Simulation summary

hydroxylated m-HfO2(-111) with terminal and bridging OH coverages of 2.3 and 2.3 nm⁻², surface Hf atom (bonded to 7 O; 2.2 Å below the surface's top heavy atom; one of 3 alike)
functional: HSE06 ΔSCF on r2SCAN+rVV10 geometries
remark: its lab check passed, but had no case like this; its calibration, in a metal, may not carry over; less sure for a transition metal in a compound
binding energy Eb of the hafnium 4f7/2 level with respect to the vacuum level on a scale anchored to one measured peak: 21.58 eV